DFT results

We ran r2SCAN+rVV10 on the etch step CH3F(g) → CH3 (on 2 Ag) + F (on 3 Ag) (CH3F breaking its C-F bond) on bare Ag(111) (1.15 nm² cell) and found that its zero-point correction to the activation barrier (from the adsorbed state) is -0.15 eV, its zero-point correction to the transition-state energy (relative to the separated reactants) is -0.13 eV, its zero-point correction to the adsorption energy before reaction is 0.02 eV and its zero-point correction to the reaction energy (from the separated reactants to the product) is -0.10 eV. We ran r2SCAN+rVV10 on the etch step (*O)3SiF + H2O(g) → (*O)2SiF(OH) + *OH (H2O breaking the Si-O back bond; once the site has reacted with 1 HF) on bare α-quartz SiO<sub>2</sub>(0001) closed by siloxane bridges (simulation box with 1.44 nm² in-plane area) and found that its zero-point correction to the activation barrier (from the adsorbed state) is -0.07 eV, its zero-point correction to the transition-state energy (relative to the separated reactants) is 0.00 eV, its zero-point correction to the adsorption energy before reaction is 0.06 eV and its zero-point correction to the reaction energy (from the separated reactants to the product) is 0.07 eV. We ran r2SCAN+rVV10 on the reaction F* + SiMe3* → SiMe3F (ligand's removal by a reducing agent's fragment; following SiMe3F → SiMe3* + F*; the grafted Si is bonded to one Pt of the surface) on bare Pt(111) (1.07 nm² cell) (remark: its electronic state is in doubt) and found that its zero-point correction to the activation barrier is -0.03 eV and its zero-point correction to the reaction energy (to the separated products) is 0.02 eV. We ran r2SCAN+rVV10 on the reaction SiH(NMe2)3 → SiH(NMe2)2* + NMe2* (dissociative adsorption) on bare TiO<sub>2</sub> anatase (101) (simulation box cross-sectional area: 1.16 nm2) and found that its zero-point correction to the activation barrier (from the adsorbed state) is -0.03 eV, its zero-point correction to the transition-state energy (relative to the separated reactants) is 0.01 eV, its zero-point correction to the adsorption energy before reaction is 0.04 eV and its zero-point correction to the reaction energy (from the separated reactants to the product) is 0.00 eV.